Simulation summary

When CdIn (Pmmn) (-1.5% biaxial strain in the (001) plane) is calculated with PBEsol, the longest distance from In to its first shell of neighbours is 3.449 Å and the strain normal to the (001) plane is 2.531 %.
When orthorhombic BaO6PbSnTi (Ama2) is calculated with LAK (remark: doubtful: it includes the strain energy of another functional's geometry), the energy relative to the Imm2 order is 1.318 meV/atom.
When monoclinic Hf2S6Zr (C2/m) ((001) plane strained biaxially by -4.5%) is calculated with r²SCAN+D3(BJ)-ATM, the lowest optical phonon at the zone centre (negative if imaginary) is 53.64 cm⁻¹.
When cubic Cl3NaTl (Fm-3m) is calculated with PBE, the mean electron effective mass is 0.27 electron masses.